crystal	symmetry	method	remark	energy of mixing from NbPdGa and ZrPdGa in the I4mm structure [meV/atom]
ZrNb3Pd4Ga4	Cm	SG4	doubtful: it includes the strain energy of another functional's geometry	4.225